* CaLa2Co9 (R-3m): r2SCAN 5d-projected electron count per La site in the occupied bands 2.7, normalized first moment of the occupied La 5d projected density of states about EF -2.42 eV, 4f-projected electron count per La site in the occupied bands 0.3, normalized first moment of the occupied La 4f projected density of states about EF -1.56 eV, 3d-projected electron count per Co site in the occupied bands 7.8, normalized first moment of the occupied Co 3d projected density of states about EF -2.43 eV
* La2YMgN (P4/mmm): r²SCAN+rVV10 5d-projected electron count per La site in the occupied bands 2.3, normalized first moment of the occupied La 5d projected density of states about EF -1.34 eV, 4f-projected electron count per La site in the occupied bands 0.1, normalized first moment of the occupied La 4f projected density of states about EF -1.74 eV, 4d-projected electron count per Y site in the occupied bands 1.8, normalized first moment of the occupied Y 4d projected density of states about EF -1.49 eV